Calculated properties

Crystal; Space group; System; Theory; Remark; Theoretical band gap [eV]; experiment
Ag2Si3; P-3m1; lattice parameters set to Pt2Si3 values; r²SCAN; -; 0.00; -
CF4; Cmc21; -; HSE06+D3; -; 11.73; -
C10H8Br2Cl2Sb2Pt; P-1; -; HSE06+D3(BJ); -; 0.89; -
Cd2SnPbP3Sb; P1; -; r²SCAN; doubtful: the gap is so narrow that the bands may be crossed or inverted; 0.04; -
Pd2Si; P63/mmc; -; rSCAN; -; 0.00; Pd2Si (P-62m): band gap = 0 eV (a metal, no gap)
scheelite LuVO4; -; biaxially strained by -3.6% in the (110) plane; PBEsol; -; 2.24; unstrained LuVO4 (I41/amd): band gap = 3.8 eV (single crystal)
C4F6; R-3m; -; r²SCAN; -; 6.50; -
BaCaSnBiO6; F-43m; lattice parameters set to BaSrSnBiO6 values; LDA; -; 0.00; -
SrSb4O6Br2; I4/mmm; -; r2SCAN+D3(BJ)-ATM; -; 0.34; -
TiCu2Al; P4/mmm; -; v2-sregTM; -; 0.00; -
Ta2O5; Pnma; lattice parameters set to V2O5 values; LC-ωPBE; -; 10.34; unstrained Ta2O5 (phase not stated): band gap = 3.9 eV
ScBi2AlGaN5; Cm; -; LDA; -; 0.00; -
MgCd3Te4; Pm-3m; -; HSE06; -; 0.00; -
TaPt2Se3Te3; P3m1; lattice parameters set to VPt2Se3Te3 values; LDA; -; 0.00; -
orthorhombic perovskite YScO3; -; uniaxially strained by -2% along [001]; GW (G0W0@r2SCAN); -; 6.87; YScO3 (phase not stated): band gap = 5.8 eV (film, co-sputtered on Ge)
MgHg5Te6; P3m1; -; r²SCAN; -; 0.00; -
Cu2ZnTiSe4; I-42m; -; LDA; -; 0.36; -
corundum-type Mg4Ta2O9; -; ordered, space group P-3c1, 67% unlike pairs; HSE06; -; 5.51; -
Ti3Co2Au3; P-62m; 4 GPa; rMS-RPBEl; -; 0.00; -
Ge2H6O2S; Cmcm; -; TPSS; -; 3.30; -
TeAsI; P21/m; -; LDA; -; 0.86; -
Ag3P11; Cm; biaxially strained by +1% in the (100) plane; r2SCANh; -; 1.54; -
rock-salt CsF; Fm-3m; -; AM05; -; 5.44; band gap = 9.8 eV (rock salt, mostly low-temperature values)
VTi2Pt2S10; P-3m1; lattice parameters set to VSn2Pt2S10 values; rev-vdW-DF2; -; 0.00; -